Calculated properties

## PbWO4 (Cc)
HSE06 results
formation enthalpy: -1.84 eV per atom
experimental value: PbWO4 (I41/a): formation enthalpy -1122 kJ/mol, or -1.938 eV/atom (298 K)

## orthorhombic Au2PdO4 (Cmmm)
r2SCAN, from the elastic constants results
polycrystalline P-wave velocity VP: 3.45 km s⁻¹
S-wave velocity VS of the polycrystalline aggregate: 1.75 km s⁻¹
ΘD (elastic): 209 K